Simulation summary

Calculations on CoPtAl2 [Pmc21] with HSE06 (remark: doubtful: the cell's symmetry or starting geometry may have kept it from a lower structure) yield a formation energy per atom of -0.5 eV atom⁻¹.
With LDA, we obtain for Ga5N2As3 [I-4m2] (remark: doubtful: it includes the strain energy of another functional's geometry) a formation energy per atom of -0.3 eV atom⁻¹.
With SG4, we obtain for VNi2Al3 [P4/mmm] a near-Fermi-level density of states (DOS, window half-width ≈ 0.4 eV) of 0.518 states/eV per atom.
Calculations on AcHgO6I [P312] (under biaxial strain of -1.5% in the (0001) plane) with r²SCAN+D3(BJ) yield an atomic volume of 15 A^3/atom.
With HSE06, we obtain for BaSr3Ca2S6 [Cm] a theoretical band-gap energy of 3.3 eV.
With r2SCAN, we obtain for YZnAsO [R-3m] (remark: doubtful) a conduction-band effective mass of 0.36 mₑ.
With PBEsol, we obtain for ordered Cs0.5K0.5BeBr3 [Cm] (under biaxial strain of +1.5% in the (100) plane) a theoretical min. direct gap of 4.491 eV.
With PBEsol, we obtain for NiPd5In2Sn4 [Immm] a longitudinal sound speed in the polycrystalline material of 4.422 km s⁻¹, a vt (polycrystal) of 2.198 km s⁻¹ and a Debye characteristic temperature from elastic data of 272.7 K.
With LDA, we obtain for Mg3Zn2Te5 [I-4m2] (remark: doubtful: it includes the strain energy of another functional's geometry) a formation energy per atom of -0.6 eV atom⁻¹.
Calculations on AgBiSTe [R3m] (lattice parameters set to NaBiSTe values) with r2SCAN (remark: without LO-TO splitting) yield an ω_max(Γ) of 159 1/cm.
With LDA, we obtain for MgHg2ZnTe4 [Pmm2] a theoretical band-gap energy of 0.2 eV.
Calculations on Co2B (dicobalt boride) [I4/mcm] (at 8 GPa) with HSE06 (remark: without LO-TO splitting) yield an ω_max(Γ) of 546 1/cm.
Calculations on Al2B [P63/mmc] with HSE06+D3(BJ) yield an atomic volume of 15 A^3/atom.
Calculations on ZrPd2Cd [Fm-3m] (lattice parameters set to ZrPd2In values) with MS2 yield a near-Fermi-level density of states (DOS, window half-width ≈ 0.2 eV) of 0.619 states/eV per atom and a Fermi-surface average of vF of 5.171 10⁵ m/s.
Calculations on MnS2 (manganese disulphide) [P-3m1] with rVV10 yield a magnetic moment per atom of 1.0 μB per atom.
Calculations on LaGa2Ge2 [P-3m1] with MACE-MPA-0 (machine-learned potential) yield an atomic volume of 23 A^3/atom.